| Compound | System | Method | Remark | Result |
|---|---|---|---|---|
| Pd at the coincidence interface of Cu(111) with Ta-terminated WC-type TaN(0001) | most stable site, one solute atom per 0.66 nm², matched at 4:3 surface cells, rotated by 30°, TaN strained by -0.6% and -0.6% | r²SCAN | an idealized interface, with no sites tried inside the TaN | solute-to-nearest-Cu distance for the Pd solute 2.43 Å; solute-to-nearest-Ta distance for the Pd solute 2.52 Å; net atomic charge of the Pd solute (Bader) -0.64 e; Hirshfeld magnetic moment of the Pd solute 0.00 Bohr magnetons; Pd solute Voronoi volume 13.3 Å³ |
| Pd segregated at the Σ9 (221)[1-10] symmetric tilt grain boundary in fcc Cu | site of lowest segregation energy, one solute atom per 0.77 nm² | r²SCAN | - | solute-to-nearest-Cu distance for the Pd solute 2.53 Å; net atomic charge of the Pd solute (Bader) -0.40 e; Pd solute Voronoi volume 12.9 Å³ |